DFT results

crystal	system	theory	remark	result
freestanding (011)-oriented monoclinic ZrO2 (P21/c) thin film with a thickness of 8 cation layers	at +1.5% biaxial strain, bare	HSE06 on r2SCAN+rVV10 geometries	this method missed its lab check; the k-mesh can miss a band edge	ionisation energy (from the bulk band edge, mean of both faces) 6.81 eV
slab model of the tetragonal HfO2 (112) surface (P42/nmc, free-standing, 7 cation layers)	indexed on a 3.6 × 3.6 × 5.2 Å cell, bare	one-shot HSE06 on r2SCAN+rVV10 orbitals and geometries	not checked against measurements; the film left that phase as it relaxed, and what it became depends on the search; the k-mesh can miss a band edge	ionisation energy (face with the higher vacuum level) 7.46 eV; ionisation energy (face with the lower vacuum level) 7.28 eV; electron affinity (face with the higher vacuum level) 1.96 eV; electron affinity (face with the lower vacuum level) 1.79 eV; theoretical band gap (counting any surface states) 5.50 eV
freestanding (100)-oriented monoclinic Hf0.5Zr0.5O2 (P21/c) thin film with a thickness of 6 cation layers	Hf and Zr in alternate planes, 2×1 cell, bare	HSE06 on r2SCAN+rVV10 geometries	not checked against measurements; the k-mesh can miss a band edge	ionisation energy (mean of both faces) 8.25 eV; electron affinity (mean of both faces) 3.20 eV; theoretical band gap (counting any surface states) 5.05 eV